First-principles data

sphalerite (zinc(II) sulfide), at 9 gigapascals / AM05 / hole effective mass (harmonic mean over directions): 0.370 mₑ; vs observed: ZnS (zincblende, F-43m) at ambient pressure: hole mass = 0.59 m_e (300 K)
chalcopyrite lithium selenogallate / DFT-PBEsol / hole effective mass (harmonic mean over directions): 0.429 mₑ / shear modulus (VRH average): 17.03 GPa / aggregate Young's modulus Y (VRH): 44.57 GPa / elastic modulus C11: 54.39 GPa / elastic modulus C12: 25.74 GPa
BeZnS₂ (space group P4̄m2, tetragonal) / DFT (LDA) / hole effective mass (harmonic mean over directions): 0.428 mₑ
cubic gallium monophosphide, biaxially strained by +2.4% in the (001) plane, cell otherwise fixed / DFT-PBEsol / hole effective mass (harmonic mean over directions): 0.180 mₑ / energy difference ΔE with respect to the unstrained lattice: 12.98 meV atom⁻¹ / mean biaxial stress (tension positive): 4.181 GPa; vs observed: unstrained GaP (F-43m): hole mass = 0.6 m_e (single value)
BeHgS2 (space group P-4m2) / revPBE+D3(BJ) / hole effective mass (harmonic mean over directions): 0.339 mₑ
SnSi3O8 (space group Immm) / DFT-PBEsol / hole effective mass (harmonic mean over directions): 1.316 mₑ / shear modulus (VRH average): 149.6 GPa / aggregate Young's modulus Y (VRH): 375.6 GPa / highest phonon frequency at q = 0 for the cell used in the calculation: 911.7 cm-1 / Voigt-Reuss-Hill Poisson ratio ν_VRH: 0.256 / aggregate compressional wave velocity VP: 9.431 km/s
Ba₂MoWO₈ (space group I4̄, tetragonal) / DFT-PBEsol (remark: doubtful) / hole effective mass (harmonic mean over directions): 2.936 mₑ
Sn3Si5 (space group P-43m) / revPBE / hole effective mass (harmonic mean over directions): 0.157 mₑ